DFT results

2H-stacked MoS2 (P63/mmc) in which vanadium substitutes for 4.17% of the molybdenum atoms (impurity density 7.7×10²⁰ cm⁻³), bulk layered crystal, periodic array of neutral dopants, at the undoped r2SCAN+rVV10 lattice, site symmetry -6m2 by r2SCAN+rVV10 (remark: not checked against measurements) -> mean NN distance dNN of V 2.351 Å, V off-center displacement 0.00 Å, average nearest-neighbor distance of the replaced atom in the undoped crystal 2.405 Å